Calculated properties

PtCo<sub>2</sub>Fe<sub>6</sub> [Immm] by PET-OMat-S (machine-learned potential) (remark: doubtful: the cell and its end members may not have kept one structure) => alloy formation enthalpy from the I4/mmm parent compounds Co<sub>8</sub>Pt and Fe<sub>8</sub>Pt -23.76 meV per atom